With B3LYP-D4/C-PCM with 12 explicit outer waters, we obtain for Au(NH₂OH)₂⁺ (aq) (linear, singlet, ligand bound by 2 amine N, protonated at O on N ×2; ligand, in any protonation state: hydroxylamine) a dav(Au–N_amine) of 2.062 Å, a H-bond count with outer waters (solute as donor) of 5 and a number of solute–outer water hydrogen bonds with the solute as acceptor of 2.